With PET-OMAD-S (machine-learned potential), we obtain for Ta4W5 in P-3m1, trigonal a lowest ω_opt(Γ) (< 0 if imaginary) of 87.85 1/cm.
With PET-OMAD-S (machine-learned potential), we obtain for Ta6Ru5Rh in C2/m, monoclinic a lowest ω_opt(Γ) (< 0 if imaginary) of -46.88 1/cm.
Calculations on Ba2HgPSb in P21/m, monoclinic with PBEsol yield a lowest ω_opt(Γ) (< 0 if imaginary) of 34.61 1/cm.
With SevenNet-0 (machine-learned potential), we obtain for Ga2AlBAs4 in R3m, rhombohedral a lowest ω_opt(Γ) (< 0 if imaginary) of 44.94 1/cm.
Calculations on Au8Ga2Sb in C2/m with PET-OMAD-S (machine-learned potential) yield a lowest ω_opt(Γ) (< 0 if imaginary) of 23.77 1/cm.
Calculations on CaPtGa in P-6m2, hexagonal with PET-MAD-S 1.6 (machine-learned potential) yield a lowest ω_opt(Γ) (< 0 if imaginary) of 107.4 1/cm.
Calculations on Mg3Au2In in P4/mmm, tetragonal with PET-MAD-S 1.6 (machine-learned potential) yield a lowest ω_opt(Γ) (< 0 if imaginary) of 45.91 1/cm.
Calculations on YTiIr2Al in I-4m2, tetragonal with PBEsol yield a lowest ω_opt(Γ) (< 0 if imaginary) of 104.6 1/cm.
Calculations on ordered Mg0.4Cd0.2Zn0.4Se in R3m, rhombohedral with SevenNet-0 (machine-learned potential) yield a lowest ω_opt(Γ) (< 0 if imaginary) of 26.47 1/cm.
With PBEsol, we obtain for Hg2SSe in I-42d a lowest ω_opt(Γ) (< 0 if imaginary) of 20.18 1/cm.
With MACE-MPA-0 (machine-learned potential), we obtain for Sc5PS4 in Immm a lowest ω_opt(Γ) (< 0 if imaginary) of 94.00 1/cm.
With MACE-MPA-0 (machine-learned potential), we obtain for Ti2CoNiSi2 in Pmc21, orthorhombic a lowest ω_opt(Γ) (< 0 if imaginary) of 122.7 1/cm.